{"compound": "PbMgS2", "space_group": "P3m1, trigonal", "method": "GGA-PBEsol", "hole mass (harmonic mean over directions) [m_e]": 0.628}
{"compound": "Ba2ZrTiO6", "space_group": "Amm2", "method": "GGA-PBEsol", "remark": "doubtful", "hole mass (harmonic mean over directions) [m_e]": 1.206}
{"compound": "scheelite SrWO4", "system": "-1.5% biaxial strain in the (001) plane", "method": "WC", "hole mass (harmonic mean over directions) [m_e]": 2.337}
{"compound": "CdS", "space_group": "P63mc", "experimental value": "CdS (wurtzite, zincblende): hole mass = 0.8 m_e (300 K)", "method": "r²SCAN", "hole mass (harmonic mean over directions) [m_e]": 0.376}
{"compound": "MgZn3Se2Te2", "space_group": "Pm, monoclinic", "method": "GGA-PBEsol", "remark": "doubtful", "hole mass (harmonic mean over directions) [m_e]": 0.505}
{"compound": "InGaScAlO6", "space_group": "Cm, monoclinic", "method": "mBJ", "remark": "doubtful", "hole mass (harmonic mean over directions) [m_e]": 2.708}
{"compound": "ordered Sn0.2Si0.8C", "space_group": "R3m, rhombohedral", "system": "-1.5% biaxial strain in the (0001) plane", "method": "GFN1-xTB (tight binding)", "hole mass (harmonic mean over directions) [m_e]": 1.166, "energy relative to the unstrained cell [meV/atom]": 8.374, "mean in-plane stress, positive in tension [GPa]": -7.846}
{"compound": "monoclinic HfO2", "space_group": "P21/c", "system": "-3% uniaxial strain along [010]", "method": "GGA-PBE", "remark": "doubtful", "hole mass (harmonic mean over directions) [m_e]": 2.721}